DFT results

SG4 gives a neutral Ge monovacancy (site 1 of 2) in strontium digermanide (space group R3̄m, rhombohedral) (24-atom cell, Ge-rich) (remark: doubtful) a formation energy of 1.99 eV.

HISS gives InAl₂PSb₂(112̄0) (space group P3m1, trigonal) (10.7 Å film) a calculated direct band gap of 1.624 eV.